Simulation summary

asymmetric Σ33 CSL boundary in bcc Mo with interstitial C, planes (-2 -13 5)/(-3 -3 2), misorientation 33.6°, MLIP stability rank 1/76 (rank 1 most stable), solute coverage 0.72 atoms/nm² / r²SCAN / closest C-Mo approach 2.19 Å / Bader partial charge on the C solute -1.51 e / V_Vor of solute C 10.5 Å3